Compound & Symmetry & Functional & Remark & Band gap of the r2SCAN run from which G0W0 starts [eV] \\
\hline
Cu4Mo5O17 & No. 2 & derived from DFT (r²SCAN) & - & 0.88 \\
Ag2CdO4Si & No. 82 & derived from DFT (r²SCAN) & - & 0.23 \\
Dion–Jacobson perovskite Nb3O10RbSr2 & - & derived from DFT (r²SCAN) & - & 2.06 \\
BaCuDyTe3 & No. 63 & derived from DFT (r²SCAN) & 4f levels left out & 0.81 \\
Sr8Bi4O17 & Cm & derived from DFT (r²SCAN) & - & 1.35 \\
CuS7SiY3 & No. 173 & derived from DFT (r²SCAN) & - & 2.07 \\
wurtz-stannite Cu2MgSe4Si & - & derived from DFT (r²SCAN) & - & 1.33 \\
Mg4ZnO5 & C2/m & derived from DFT (r²SCAN) & - & 4.35 \\